First-principles data

monoclinic HfO2, S-Ba pair (S_O–Ba_Hf), charge +1, spin 1/2, on the O site with 3 Hf at a mean 2.08 Å, about C1 symmetry, nucleus: O with 1 S at 2.02 Å and 3 Hf at 2.14 to 2.22 Å, 2.02 Å from the atom with the most spin; HSE06 (remark: this charge is never the stable one); principal ¹⁷O hyperfine value (smallest in size) -9.78 MHz; principal ¹⁷O hyperfine value (middle in size) -10.7 MHz; principal ¹⁷O hyperfine value (largest in size) -101 MHz; core-polarization part of the isotropic ¹⁷O hyperfine coupling 25.3 MHz
α-Al2O3 (R-3c), vacancy-Zn pair (Va_Al–Zn_Al), charge -1, spin 3/2, about C1 symmetry, nucleus: O with 4 Al at 1.86 to 2.07 Å, 2.28 Å from the atom with the most spin; HSE06 (remark: the ground state is unsure); principal ¹⁷O hyperfine value (smallest in size) -3.04 MHz; principal ¹⁷O hyperfine value (middle in size) -3.10 MHz; principal ¹⁷O hyperfine value (largest in size) -27.7 MHz; core-polarization part of the isotropic ¹⁷O hyperfine coupling 6.70 MHz